Simulation summary

r2SCAN+rVV10 predicts that an unsupported (011) nanosheet comprising 8 cationic layers of orthorhombic Pca21-HfO2 (polar axis [001], no adsorbates, faces labeled by the initial (as-cut) polarization direction) (remark: this method missed its lab check; the film left that phase as it relaxed, and what it became depends on the search) has a change from the bulk in the spacing between cation layers 1 and 2 (counted from the polarization's positive face) of -36.7 %, a change from the bulk in the spacing between cation layers 2 and 3 (counted from the polarization's positive face) of 40.8 %, a change from the bulk in the spacing between cation layers 3 and 4 (counted from the polarization's positive face) of -29.2 %, a change from the bulk in the spacing between cation layers 4 and 5 (counted from the polarization's positive face) of 36.0 %, a change from the bulk in the spacing between cation layers 5 and 6 (counted from the polarization's positive face) of -29.2 % and a change from the bulk in the spacing between cation layers 6 and 7 (counted from the polarization's positive face) of 40.8 %.
r2SCAN+rVV10 gives an unsupported (111) nanosheet comprising 4 cationic layers of orthorhombic Pca21-Hf0.5Zr0.5O2 (polar axis along c, alternating Hf and Zr planes, clean surfaces) (remark: this method missed its lab check) a change from the bulk in the spacing between cation layers 1 and 2 (counted from the polarization's positive face) of 0.2 %, a change from the bulk in the spacing between cation layers 2 and 3 (counted from the polarization's positive face) of 0.4 % and a change from the bulk in the spacing between cation layers 3 and 4 (counted from the polarization's positive face) of 0.1 %.